Computed values

compound; symmetry; method; result; experiment
Al3CrO6; R3; derived from displacements and Berry phases for the dielectric response (r2SCAN); average polar-mode frequency ⟨ω⟩ 471 cm⁻¹; -
PtBiS; P213, no. 198; DFT-r2SCAN; net magnetic moment μ 0.00 Bohr magnetons per atom; -
Ca5Si2O12S; Pnma, no. 62; DFT-r2SCAN; "r2SCAN BTE mean free path Λ_50 at 50% thermal conductivity accumulation at room temperature 2.6 nm; four-phonon scattering fraction for heat-carrying modes at room temperature from the Boltzmann transport equation with r2SCAN 29.0 %"; -
Hf2Fe2Ca3SiO12; I41/acd, no. 142; r2SCAN+U; incompressibility 131 GPa; -
Ba2GeAs2; P21/c, no. 14; phonons at Γ and the response to a field (r2SCAN+rVV10); "static permittivity entered in the AMSET transport calculation 16.8; ħω_po 18 meV"; -
γ-GaSe; R3m; DFT-r2SCAN; "r2SCAN electron-phonon coupling constant λ at a doping of 0.05 holes per atom 0.218; Allen–Dynes log-average phonon frequency (0.05 holes/atom, r2SCAN) 12.0 meV; superconducting critical temperature T_c at a hole doping of 0.05 per atom (anisotropic theory, r2SCAN) 0.0 K; superconducting critical temperature T_c at a hole concentration of 0.05 per atom in r2SCAN 0.0 K"; -
MoAg2O4; Fd-3m, no. 227; DFT-r2SCAN; "volumetric mass density 6.21 g cm⁻³; formation energy with respect to competing phases -25 meV per atom; E_coh 4.56 eV per atom"; density = 6.18 g/cm³
Co2ZrAl; Fm-3m; DFT-r2SCAN; "volumetric mass density 6.98 g cm⁻³; formation energy with respect to competing phases -86 meV per atom; E_coh 5.20 eV per atom; density of states at the Fermi level 0.24 per eV per atom"; -
AuGeTe; Pmn21; the Boltzmann equation for a metal (r2SCAN, scaled by Ziman's formula, with PBEsol's spin-orbit correction); ρ_ph(77 K) from Ziman's formula (r2SCAN, with any SOC correction) 8.64 uOhm cm; -
CuBa2GeSi2; Fmmm, no. 69; r2SCAN+rVV10; incompressibility 58 GPa; -
CaAl2Si2-type Mg2BaAs2; -; DFT-r2SCAN; calculated minimum direct energy gap 2.02 eV; -
VMg2O3; P-3m1, no. 164; r2SCAN+U; ΔE_f -2.74 eV per atom; -